Calculated properties

Formula  Symmetry  System  Functional  Remark  Result
PtSi3P2  P1, #1  substitutional B impurity at the Si site (site 1 of 6), B doping level: 5.56%  r2SCAN  -  unit-cell edge length a 4.819 Å; b 5.490 Å; cell parameter along the c axis 8.043 Å; average bond length at the dopant site (4 nearest neighbors) 2.099 Å; volumetric strain based on volume per atom -1.882 %
Ca2Zn7In  P-4m2, #115  substitutional Ni impurity at the Zn site (site 3 of 5), Ni doping level: 14.3%  r2SCAN  doubtful: the k-mesh, or the interpolation on it, may be too coarse  unit-cell edge length a 4.149 Å; cell parameter along the c axis 10.89 Å
Mo2Sb3  C2/m, #12  substitutional Bi impurity at the Sb site (site 3 of 3), 1 out of 18  r2SCAN  -  unit-cell edge length a 14.59 Å; b 3.418 Å; cell parameter along the c axis 10.50 Å; average bond length at the dopant site (5 nearest neighbors) 2.866 Å; volumetric strain based on volume per atom 0.677 %
Mn2CoAl  F-43m, #216  substitutional Sb impurity at the Al site, Sb doping level: 6.25%  r2SCAN  -  unit-cell edge length a 5.929 Å; average bond length at the dopant site (8 nearest neighbors) 2.644 Å; volumetric strain based on volume per atom 1.154 %
La2O3  R-3, #148  -  r2SCAN  -  unit-cell edge length a 6.266 Å; cell parameter along the c axis 16.60 Å
Zr6AgZn  Pm-3, #200  -  r2SCAN  -  unit-cell edge length a 5.518 Å; density 7.122 g cm⁻³; mean nearest-neighbour distance 2.834 Å; mean interatomic distance between zinc and its 12 nearest neighbouring atoms 3.083 Å
D019 WIr3  -  substitutional Pd impurity at the W site, 1 out of 6  PBEsol  -  unit-cell edge length a 5.490 Å; cell parameter along the c axis 4.390 Å; average bond length at the dopant site (12 nearest neighbors) 2.751 Å; volumetric strain based on volume per atom -0.062 %
TaV2Si6  C222  -  r2SCAN  -  unit-cell edge length a 4.652 Å; b 7.982 Å; cell parameter along the c axis 6.402 Å; density 6.306 g cm⁻³; mean nearest-neighbour distance 2.488 Å; closest atom–atom distance 2.448 Å